DFT results

[rev-vdW-DF2] the reaction CH3C(CH3)CH3* → CH3C(CH2)CH3* + H* on Si-terminated tetragonal WSi2(112) precovered with 7.2 N per nm², 1.24 nm² cell (remark: this method missed its lab check on clean surfaces' barriers; the surface itself rearranges): transition-state energy relative to the adsorbed reactant = 1.69 eV, reverse barrier height, Eb,rev, from products at infinite separation on the surface = 1.38 eV, coverage-induced shift of the transition-state energy from its clean-surface value, both relative to the gas phase = -0.08 eV